DFT results

PBEsol run on VMnAl (I4mm) (remark: without LO-TO splitting) finished: highest Γ-point phonon frequency = 416 cm⁻¹
optB88-vdW run on monoclinic Pb4Se2STe (Cm), [001] axis strained uniaxially by +2% (remark: without LO-TO splitting) finished: highest Γ-point phonon frequency = 163 cm⁻¹